MACE-MPA-0 (machine-learned potential) predicts that V_Mn^0 in stannite-type CuMn2InSe4 (32-atom supercell, referenced to the pure elements) has a formation enthalpy of 0.83 eV.
r²SCAN gives V_As^0 in Ba2Au2SnAs (P-6m2) (24-atom supercell, referenced to the pure elements) (remark: doubtful) a formation enthalpy of 2.11 eV.
HSE predicts that V_Ca^0 in CaLaGaSi (Amm2) (28-atom supercell, referenced to the pure elements) (remark: doubtful: it includes the strain energy of another functional's geometry) has a formation enthalpy of 2.60 eV.
PET-OMAD-S (machine-learned potential) predicts that V_Mo^0 in NbMoSi (Pnma) (24-atom supercell, referenced to the pure elements) has a formation enthalpy of 1.66 eV.